Simulation summary

According to r²SCAN, Al2W3N6 [P6322] has an atomic volume of 9.7 Å³/atom.
According to r²SCAN, CuMgMnPtSe4 [P-4m2] has an atomic volume of 23.1 Å³/atom.
According to r²SCAN, Ga₂SiO₃ [#1] has an atomic volume of 14.5 Å³/atom.
According to r²SCAN, a (110)-oriented NaCaBi surface [#129] has an ionization potential of 3.26 eV.
According to r2SCAN+rVV10, InAlNbTe5 [P21] (remark: the magnetic order is undecided) has a maximum local moment m_max of 0.68 μ_B, a saturation magnetisation μ_0M_s of 0.04 T, a magnitude of the spin polarization at the Fermi level of 36 % and an energy change from FM to the most stable non-FM ordering of 0.0 meV per magnetic atom.
According to r2SCAN+rVV10, Sb₂Te₂S [#166] has a ρ of 5.88 g/cc, a ΔE vs. competing phases of 2 meV atom⁻¹ and an atomization energy per atom of 2.92 eV per atom.
According to r2SCAN+U, iron(IV) fluoride [#43] has a magnetic moment of 0.00 μB/atom.
According to r2SCAN+U, Sr₃MnAsF₅ [#166] has an enthalpy of formation of -3.39 eV per atom.